{"formula": "GaB3P4", "sg": "Cm", "xc": "PET-MAD-S 1.6 (machine-learned potential)", "lowest optical-branch frequency at the BZ center (negative for an imaginary mode) [cm^-1]": 131.4}
{"formula": "magnesium hafnium oxide (MgHf2O5)", "sg": "Cmcm", "xc": "PBEsol", "remark": "doubtful", "hole effective mass mh* harmonically averaged over directions [m0]": 1.006}
{"formula": "B2AsSb", "sg": "P-4m2", "xc": "PET-OMat-S (machine-learned potential)", "remark": "without LO-TO splitting", "highest-frequency Γ mode without LO–TO splitting [cm^-1]": 658}
{"formula": "barium strontium tantalum oxide (Ba3SrTa2O9)", "sg": "P63/mmc", "xc": "HSE06@PBE", "calculated direct gap Eg,dir [eV]": 5.690}
{"formula": "MoNbS3Se", "sg": "P3m1", "xc": "rev-vdW-DF2", "D_calc [g/cm^3]": 5.263, "average nearest-neighbor distance ⟨dNN⟩ [Å]": 2.465, "cell length a [Å]": 3.280, "c lattice constant [Å]": 12.33, "average distance from the Nb site to its 6 nearest neighbors [Å]": 2.467}
{"formula": "Cs2TiF6", "sg": "P-3m1", "case": "on the lattice of Tl2TiF6", "xc": "PET-MAD-S 1.6 (machine-learned potential)", "G_VRH [GPa]": 25.31, "Hill Young's modulus EH [GPa]": 66.22, "elastic stiffness constant C11 [GPa]": 96.65, "elastic stiffness constant C12 [GPa]": 49.77, "elastic stiffness constant C13 [GPa]": 39.41, "elastic stiffness constant C33 [GPa]": 75.16}
{"formula": "18R-ZnS", "sg": "R3m", "case": "+0.5% biaxial strain in the (0001) plane", "xc": "PBE", "energy relative to the unstrained structure [meV/atom]": 0.352, "average in-plane stress (tensile positive) [GPa]": 0.697}
{"formula": "Ga3P2As", "sg": "P3m1", "case": "at 6 GPa", "xc": "PBE", "calculated direct gap Eg,dir [eV]": 1.618}
{"formula": "Pt-Ir-Al compound PtIr2Al6", "sg": "Pmmm", "case": "-0.5% biaxial strain in the (001) plane", "xc": "PET-OMAD-S (machine-learned potential)", "atomic volume [Å3/atom]": 16.9}
{"formula": "barium zinc iron hydride (BaZnFeH6)", "sg": "F-43m", "xc": "PBEsol", "D_calc [g/cm^3]": 4.817, "average nearest-neighbor distance ⟨dNN⟩ [Å]": 1.797, "cell length a [Å]": 7.145, "average distance from the Zn site to its 12 nearest neighbors [Å]": 2.534}
{"formula": "AgZrTeSe", "sg": "R3m", "case": "at 6 GPa", "xc": "BLYP", "calculated bandgap energy [eV]": 0.00}
{"formula": "Sr-Fe-Al compound Sr2Fe2Al", "sg": "C2", "xc": "PBE", "formation enthalpy [eV atom⁻¹]": 0.28}